Relaxed structures from a DFT study of an O vacancy near the interface of HfO2/SiO2 on Si(001) (model 2)

They can include metastable forms and reference structures, such as a clean host or a free molecule. Learned potentials proposed many of the starting structures, and made any amorphous part.

A periodic cell (H8Hf66O259Si244), relaxed in HSE06:
577
Lattice="10.8885 10.8885 0 -10.8885 10.8885 0 -0.2638 -0.329 39.0348" pbc="T T T"
O -2.917 7.978 0.214
O 7.935 7.986 0.19
O 2.727 8.077 0.294
O 2.726 18.95 0.275
O -8.219 13.469 0.352
O 2.684 13.467 0.383
Si 1.633 6.905 0.61
Si -1.83 9.139 0.618
Si 9.008 9.17 0.557
Si -3.509 12.458 0.592
Si 1.64 17.775 0.611
Si -1.917 3.435 0.744
Si -4.043 6.879 0.672
Si 6.806 6.893 0.655
Si -7.055 9.181 0.739
Si -9.311 12.322 0.732
Si 1.601 12.304 0.739
Si 7.357 12.513 0.654
Si -1.919 14.303 0.699
Si 3.84 9.188 0.76
Si -7.145 14.616 0.778
Si 3.756 14.605 0.833
Si -0.127 18.904 1.738
Si -0.104 8.001 1.801
Si -5.414 13.391 1.8
Si -2.865 5.237 1.92
Si -0.119 13.405 1.943
Si 5.47 13.402 1.877
Si -2.88 16.115 1.868
Si -0.115 2.528 1.969
Si -8.226 10.723 2.031
Si -2.794 10.741 2.049
Si 8.086 10.75 2.048
Si 2.611 5.308 2.064
Si -5.526 8.024 2.074
Si 5.362 8.03 2.096
Si 2.673 10.722 2.062
Si 2.609 16.198 2.086
Si -1.431 6.615 3.226
Si -1.444 17.506 3.177
Si 1.206 3.94 3.344
Si 1.221 9.34 3.287
Si -6.791 12.089 3.28
Si 4.097 12.084 3.323
Si -4.2 14.788 3.285
Si 1.195 14.817 3.337
Si 6.695 14.803 3.331
Si 1.207 20.224 3.253
Si 4.013 6.622 3.402
Si -4.197 9.421 3.395
Si 6.695 9.429 3.405
Si -1.369 12.03 3.382
Si 9.518 12.027 3.388
Si 4.02 17.515 3.406
Si -2.782 7.993 4.633
Si -2.798 13.438 4.643
Si -8.219 13.452 4.619
Si 2.659 13.455 4.633
Si -2.778 18.874 4.619
Si -0.128 5.296 4.693
Si 2.604 8.002 4.672
Si -0.053 10.675 4.735
Si -5.548 10.752 4.747
Si 8.097 13.435 4.662
Si -5.526 16.12 4.707
Si 5.36 16.135 4.731
Si -0.142 16.191 4.665
Si 2.595 18.898 4.654
Si -0.05 21.555 4.726
Si 5.347 10.746 4.772
Si -1.462 3.913 6.043
Si -4.146 6.636 6.02
Si 1.262 6.639 6.036
Si -6.933 9.361 6.039
Si -9.559 12.071 6.005
Si -4.151 12.105 6.047
Si 1.324 12.074 6.018
Si -1.471 14.807 6.026
Si -4.147 17.514 6.002
Si 1.255 17.527 6.017
Si -1.444 20.211 6.046
Si -1.446 9.33 6.055
Si 3.961 9.353 6.055
Si 6.741 12.104 6.063
Si -6.9 14.788 6.054
Si 3.982 14.794 6.063
Si -0.057 2.54 7.356
Si -2.813 5.279 7.401
Si 2.626 5.281 7.394
Si -5.542 7.986 7.366
Si -0.083 7.98 7.415
Si 5.354 7.974 7.367
Si -8.256 10.721 7.416
Si -2.811 10.717 7.392
Si 2.631 10.72 7.421
Si 8.083 10.709 7.394
Si -0.067 13.438 7.353
Si -5.51 13.45 7.411
Si 5.375 13.453 7.417
Si -2.816 16.166 7.394
Si 2.616 16.176 7.391
Si -0.082 18.865 7.408
Si 1.274 3.909 8.739
Si -4.178 9.337 8.731
Si 6.715 9.33 8.731
Si -6.87 12.073 8.742
Si -1.434 12.087 8.726
Si 4.017 12.073 8.746
Si 9.46 12.081 8.727
Si 1.268 14.802 8.737
Si -1.45 6.623 8.759
Si 3.993 6.636 8.76
Si 1.266 9.35 8.771
Si -4.159 14.822 8.778
Si 6.729 14.824 8.782
Si -1.452 17.51 8.754
Si 3.987 17.53 8.756
Si 1.267 20.237 8.765
Si -0.103 5.252 10.103
Si -2.817 7.983 10.107
Si 2.639 8.004 10.141
Si -5.526 10.697 10.086
Si -0.133 10.691 10.099
Si 5.364 10.693 10.084
Si -8.225 13.448 10.076
Si -2.75 13.473 10.114
Si 2.659 13.451 10.074
Si 8.141 13.47 10.111
Si -0.107 16.142 10.104
Si -5.535 16.173 10.132
Si 5.35 16.177 10.129
Si -2.814 18.868 10.108
Si 2.637 18.894 10.141
Si -0.13 21.574 10.1
Si 1.23 6.62 11.448
Si -9.623 12.072 11.355
Si -4.126 12.06 11.376
Si 1.264 12.075 11.354
Si 6.764 12.058 11.373
Si 1.228 17.51 11.448
Si -4.162 6.638 11.489
Si -1.493 9.339 11.5
Si -6.869 9.373 11.498
Si 4.021 9.372 11.497
Si -6.874 14.785 11.478
Si 4.013 14.787 11.474
Si -4.16 17.524 11.491
Si -1.491 20.225 11.501
Si -1.414 3.938 11.55
Si -1.415 14.828 11.553
Si 2.585 10.772 12.749
Si 5.447 13.382 12.748
Si 0.023 2.513 12.802
Si 2.603 5.27 12.781
Si -0.148 7.943 12.847
Si -2.858 10.744 12.832
Si 8.032 10.743 12.831
Si -8.303 10.772 12.751
Si -5.441 13.382 12.753
Si 0.022 13.402 12.804
Si 2.602 16.159 12.78
Si -0.147 18.83 12.85
Si -2.839 5.295 12.913
Si -5.47 8.032 12.863
Si 5.419 8.03 12.863
Si -2.839 16.183 12.918
Si 4.001 6.621 14.087
Si 1.261 9.358 14.078
Si -6.917 12.135 14.075
Si -1.398 12.069 14.106
Si 3.972 12.136 14.072
Si 9.492 12.069 14.105
Si 4.001 17.51 14.085
Si 1.261 20.246 14.08
Si 1.38 3.841 14.22
Si -4.155 14.699 14.228
Si 1.38 14.731 14.22
Si 6.733 14.698 14.223
Si -1.542 6.688 14.344
Si -4.225 9.478 14.308
Si 6.664 9.478 14.306
Si -1.542 17.576 14.347
Si -5.928 15.779 15.302
Si 4.962 15.779 15.298
Si -0.344 4.929 15.366
Si -8.084 8.168 15.359
Si 2.804 8.169 15.36
Si -0.237 10.535 15.423
Si -7.494 13.995 15.412
Si 3.396 13.996 15.409
Si -0.344 15.817 15.369
Si -0.237 21.424 15.424
Si -2.504 2.661 15.534
Si -6.014 10.538 15.528
Si 4.876 10.538 15.525
Si -2.504 13.548 15.537
Si -2.605 8.461 15.683
Si 8.283 8.461 15.683
O -1.46 3.861 15.891
O -7.018 9.294 15.885
O 3.87 9.296 15.883
O -1.459 14.747 15.893
O -1.354 9.465 15.993
O -1.355 20.355 15.994
O 2.081 7.477 16.641
H -10.476 11.171 16.603
H 0.414 11.169 16.602
O 2.081 18.362 16.638
H 5.266 5.242 16.717
O 0.447 5.349 16.704
H 5.269 16.13 16.713
O 0.444 16.236 16.708
O -2.832 12.785 16.939
O 8.058 12.786 16.937
O -5.834 11.284 16.975
O 5.058 11.285 16.972
O -7.095 13.589 16.981
O 3.797 13.59 16.978
O -3.318 8.324 17.171
O 7.568 8.324 17.17
Si 1.188 6.48 17.522
Si 1.187 17.369 17.522
Si -6.24 12.564 17.896
Si 4.651 12.565 17.893
O 0.02 7.348 18.215
O 0.02 18.242 18.212
Si -3.278 12.344 18.435
Si 7.613 12.345 18.433
O 2.135 5.634 18.534
O -3.309 10.707 18.499
O 7.58 10.708 18.497
O 2.133 16.526 18.536
Si -3.309 9.097 18.604
Si 7.578 9.098 18.602
O -4.803 12.945 18.586
O 6.087 12.946 18.584
O -6.988 7.425 19.078
O 3.907 7.414 19.078
O -7.294 12.372 19.141
O 3.596 12.368 19.136
O -2.002 8.593 19.427
O 4.138 9.948 19.392
O -6.743 9.955 19.398
O -2.005 19.481 19.427
O -2.24 2.025 19.547
O -4.568 8.541 19.494
O 6.319 8.543 19.493
O -2.244 12.913 19.549
Si -0.547 7.895 19.609
Si -0.548 18.785 19.607
Si 3.072 6.178 19.714
Si 3.071 17.075 19.715
Si -6.14 8.543 19.874
Si 4.747 8.54 19.872
Si -7.258 11.214 20.237
Si 3.628 11.21 20.23
O 4.168 5.154 20.271
O 0.567 8.773 20.307
O 4.171 16.053 20.266
O 0.564 19.665 20.307
O -0.421 3.797 20.577
O -0.93 6.595 20.568
O -0.424 14.683 20.579
O -0.931 17.483 20.562
Si -1.241 2.394 20.808
O -4.113 5.798 20.782
Si -1.245 13.28 20.81
O -4.119 16.683 20.78
O 2.02 6.568 20.912
O 2.218 10.774 20.949
O 2.018 17.461 20.914
O -0.155 1.151 21.001
O -8.667 10.774 20.955
O -0.162 12.034 21
Si -5.479 15.995 21.304
Si 5.412 16.001 21.299
O -6.644 8.372 21.424
O 4.242 8.372 21.422
O -6.306 11.56 21.479
O 4.581 11.555 21.472
Hf -2.631 6.707 21.702
Hf 1.956 8.507 21.729
O 6.984 10.468 21.748
O -5.319 14.449 21.696
O 5.57 14.453 21.684
Hf -2.635 17.597 21.692
Hf 1.952 19.399 21.729
Hf 0.244 5.238 21.83
O -3.905 10.469 21.759
Hf 0.238 16.129 21.828
Si -9.875 11.436 21.929
Si 1.011 11.432 21.924
O -2.11 2.441 22.184
O -2.112 13.328 22.187
O -1.795 8.652 22.268
O -1.796 19.539 22.262
Si -5.214 11.098 22.533
Si 5.677 11.098 22.523
O -4.074 7.946 22.648
O 6.814 7.947 22.645
Si -3.207 9.347 22.706
Si 7.683 9.349 22.698
O -10.212 10.022 22.702
O 0.68 10.018 22.701
O -1.689 5.443 22.803
O -5.813 5.752 22.811
O 5.076 5.752 22.813
O -1.697 16.336 22.798
O -9.229 12.475 22.936
O 1.654 12.475 22.928
O 0.576 7.36 22.984
O 0.57 18.253 22.986
O -0.001 3.717 23.079
O 2.032 5.023 23.14
O -0.01 14.613 23.081
O 2.026 15.915 23.138
O -7.972 8.184 23.528
O 2.921 8.18 23.529
O -4.834 12.367 23.478
O 6.057 12.369 23.466
Hf -5.971 7.724 23.64
Hf 4.922 7.721 23.642
Hf -5.48 14.417 23.633
Hf 5.409 14.42 23.62
O -5.529 9.966 23.679
O 5.368 9.969 23.674
Hf -1.769 3.325 23.926
Hf -1.775 14.211 23.929
Hf -0.503 8.854 24.044
Hf -0.512 19.749 24.042
Hf 1.62 3.193 24.138
O -2.816 10.018 24.123
O 8.082 10.025 24.111
Hf 1.614 14.081 24.128
O -3.685 3.982 24.274
O -7.205 13.705 24.337
O 3.68 13.708 24.32
O -3.688 14.87 24.29
Hf 1.965 6.56 24.48
Hf 1.96 17.452 24.478
O -1.926 7.716 24.984
O -1.93 18.611 24.987
O -0.124 2.414 25.221
O 3.821 6.552 25.197
Hf -4.206 11.282 25.249
Hf 6.684 11.283 25.238
O -0.128 13.302 25.214
O 3.816 17.451 25.196
O -4.745 7.521 25.297
O 6.146 7.517 25.297
O -2.617 12.744 25.276
O 8.273 12.747 25.272
O 0.657 5.224 25.373
O 0.061 10.243 25.435
O 0.65 16.122 25.373
O 0.056 21.137 25.435
O 0.661 7.823 25.618
O 0.658 18.719 25.622
O -1.791 4.482 25.913
O -5.661 15.267 25.876
O 5.225 15.274 25.857
O -1.79 15.37 25.919
Hf -0.91 6.335 26.133
O -5.057 12.86 26.143
O 5.829 12.862 26.126
O 2.045 14.228 26.145
Hf -0.916 17.229 26.137
O 2.051 3.336 26.159
Hf -1.077 0.837 26.304
Hf -1.074 11.72 26.3
Hf -3.713 3.606 26.395
Hf -3.368 8.562 26.438
Hf 7.517 8.564 26.44
Hf -6.957 13.647 26.441
Hf 3.929 13.65 26.418
Hf -3.708 14.487 26.415
O -5.175 10.048 26.466
O 5.713 10.047 26.453
O -2.669 10.491 26.565
O 8.216 10.494 26.559
Hf -5.713 6.304 26.775
Hf 5.176 6.297 26.779
Hf 0.231 3.703 27.039
Hf 0.225 14.597 27.03
O -7.797 8.818 27.249
O 3.102 8.801 27.227
Hf -9.698 9.414 27.164
Hf 1.204 9.416 27.171
O -7.523 11.879 27.297
O 3.36 11.885 27.277
O -4.044 5.232 27.535
O -1.906 7.56 27.483
O -1.909 18.453 27.488
O -4.041 16.114 27.55
O -1.141 2.32 27.699
O -1.147 13.21 27.691
O -4.587 7.776 27.847
O 6.296 7.771 27.843
O 0.08 0.055 27.894
O -0.193 5.533 27.876
O 0.088 10.953 27.886
O -0.194 16.429 27.877
Hf 4.488 10.135 28.142
Hf -6.391 10.142 28.159
O 3.837 6.213 28.275
O -3.653 13.679 28.328
O 7.237 13.684 28.301
O -7.005 14.403 28.349
O 3.881 14.421 28.32
O 3.836 17.119 28.269
O 1.127 2.718 28.548
O 0.756 7.99 28.478
O 1.12 13.619 28.538
O 0.75 18.892 28.488
O -4.416 10.126 29.099
O 6.467 10.127 29.078
O -8.544 10.041 29.249
O 2.33 10.018 29.207
Hf -7.971 12.793 29.203
Hf 2.917 12.816 29.181
Hf -0.957 7.11 29.301
Hf -8.166 7.748 29.3
Hf 2.724 7.725 29.291
Hf -0.961 17.998 29.31
O 4.612 11.733 29.447
Hf -0.355 1.373 29.465
Hf -3.721 4.491 29.522
O -6.261 11.736 29.468
Hf -0.357 12.264 29.455
Hf -3.72 15.378 29.541
O 4.471 8.617 29.642
Hf -4.255 12.154 29.618
Hf 6.614 12.16 29.58
O -6.41 8.619 29.655
O -2.251 11.642 29.673
O 8.628 11.657 29.669
O -2.021 5.446 29.768
O -2.015 16.326 29.776
Hf -4.464 8.147 29.884
Hf 6.416 8.141 29.876
Hf 4.135 4.802 30.042
O -4.944 6.042 29.994
O 5.942 6.039 30.005
Hf 4.139 15.705 30.017
O -2.318 8.435 30.086
O -2.33 19.319 30.086
O -5.23 14.092 30.297
O 5.647 14.099 30.259
O -9.365 12.148 30.517
O 1.536 12.148 30.493
O 2.722 16.956 30.542
O 2.715 6.056 30.555
O 2.906 3.29 30.837
O -0.35 10.489 30.789
O 10.521 10.495 30.832
O 2.902 14.194 30.811
O -0.162 6.424 31.009
O -0.164 17.314 31.02
O -0.386 2.849 31.05
O 1.806 8.231 31.107
O -0.38 13.731 31.05
O 1.796 19.126 31.117
Hf -9.232 10.208 31.228
Hf 1.656 10.2 31.192
Hf -2.312 10.286 31.282
Hf 8.54 10.315 31.263
O -3.042 3.784 31.358
O -3.035 14.685 31.386
O 6.998 11.998 31.517
Hf -1.198 4.709 31.582
O -3.834 11.995 31.556
Hf -1.185 15.594 31.596
O -4.071 9.181 31.706
O 6.79 9.192 31.678
Hf 1.384 2.746 32.04
Hf 1.397 13.621 32.026
O -7.497 10.349 32.139
O 3.388 10.367 32.096
O 4.957 15.66 32.139
O -5.947 15.668 32.156
Hf 1.524 6.553 32.287
Hf -4.74 13.769 32.341
Hf 6.13 13.768 32.31
Hf 1.546 17.423 32.274
O 0.786 4.597 32.508
O 0.804 15.469 32.503
O 5.341 7.474 32.621
O -5.501 7.444 32.652
O 1.154 11.644 32.914
O -9.709 11.674 32.943
O -6.174 12.489 32.879
O 4.649 12.532 32.854
Si 6.182 8.767 33.133
Si -6.142 6.026 33.178
Si 4.728 6.05 33.174
Si -4.654 8.735 33.168
O -1.843 10.156 33.23
O 8.862 10.347 33.238
O -1.923 5.357 33.283
Si -6.659 11.025 33.325
Si 4.197 11.055 33.292
O -1.874 16.233 33.317
O 3.161 6.268 33.388
O 3.18 17.14 33.374
O 0.488 7.646 33.58
O 0.564 18.468 33.627
O -5.52 9.954 33.793
O 5.342 9.998 33.758
O -3.429 8.364 34.169
O 7.397 8.443 34.163
O -4.372 14.246 34.21
O 6.524 14.196 34.185
O 1.602 2.668 34.419
Si 1.681 11.823 34.433
O 1.581 13.515 34.397
O -5.296 5.752 34.514
O 5.623 5.823 34.488
Si -9.174 11.862 34.461
Si -2.105 9.284 34.588
Si 8.546 9.539 34.605
O -7.688 11.284 34.6
O 3.172 11.265 34.576
Si -1.697 5.155 34.856
Si -1.658 16.026 34.89
O -0.715 3.853 35.019
Si -0.16 7.755 35.048
O -0.705 14.702 35.07
Si 0.02 18.526 35.125
Si -4.526 4.518 35.215
Si -4.522 15.478 35.219
O -0.983 19.794 35.238
Si 0.781 3.613 35.546
O -0.993 6.436 35.513
O 0.757 11.271 35.63
Si 0.806 14.458 35.552
O -0.877 17.254 35.559
O -3.046 4.934 35.702
O -10.103 11.326 35.653
O -3.033 15.867 35.714
O 1.557 4.98 35.772
O 7.898 10.397 35.835
O 1.631 15.797 35.781
O -2.666 10.175 35.854
O 1.156 7.626 36.088
O 1.315 18.43 36.136
O 5.453 15.125 36.517
O -5.474 15.232 36.499
Si 1.819 6.275 36.73
Si 1.925 17.059 36.771
O 0.712 2.701 36.878
O 3.447 6.268 36.926
O 0.779 13.537 36.877
Si 0.233 1.155 37.006
Si 0.288 12 37.016
O 3.541 17.069 36.963
O -1.364 1.08 37.095
O -1.306 11.941 37.161
Si -2.409 10.765 37.328
Si 8.349 10.87 37.307
Si 4.594 5.272 37.533
Si 4.685 16.076 37.566
O -3.692 11.439 38.092
O 7.127 11.571 38.133
O 1.073 5.971 38.155
O 8.984 9.648 38.188
O 1.143 16.764 38.175
O -1.754 9.592 38.255
O 0.944 11.326 38.319
O -10.035 11.366 38.326
H -1.808 3.494 38.394
O -5.107 6.062 38.375
O 5.675 6.133 38.379
H -1.791 14.371 38.357
O 3.868 4.185 38.462
O 3.957 15.024 38.524
H -6.694 9.438 38.561
H 4.2 9.454 38.585
